At the TASK level, a missing C atom near the SiO₂/4H-SiC(1-100) interface (in 4H-SiC, 1.2 Å from interface 2, site coordinated by 4 Si) (remark: one site in one model; the carrier is trapped on other atoms nearby; involves a charge that breaks a bond of the interface's own; the same calculation in HSE06 missed its lab check) shows an effective correlation energy U (charge -1) of -0.58 eV.
According to r2SCAN, Si on Hf's site near the interface of monoclinic HfO2(001) on amorphous SiO2 (depth 3.9 Å into m-HfO₂ measured from interface 1, 7 O neighbours) (remark: one site in one model; the same calculation in HSE06 missed its lab check) has an effective correlation energy U (charge -1) of -0.01 eV.
According to HISS, nitrogen vacancy near the interface of (1-100)-oriented GaN with Si₃N₄ (interface 2, 1.6 Å into GaN, 4×Ga coordination) (remark: one site in one model; not converged with the cell's size; the same calculation in HSE06 missed its lab check) has an effective correlation energy U (charge +2) of -0.12 eV.
According to TASK, As on Si's site near the interface of SiO2 on Si(001) (model 3) (1.6 Å into the amorphous SiO2 from interface 2, at a site bonded to 4 O) (remark: one site in one model; not converged with the cell's size; the same calculation in HSE06 missed its lab check) has an effective correlation energy U (charge 0) of 0.52 eV.